Calculated properties

When AgNpO4 in P21/c is calculated with r²SCAN shifted to the HSE06 gap + SOC, the theoretical onset above band gap is 0.11 eV, the onset of direct absorption at 10 per μm is 1.92 eV, the direct absorption at 589 nm is 30 per μm and the efficiency of an ideal solar cell 0.5 μm thick by direct absorption is 23.0 %.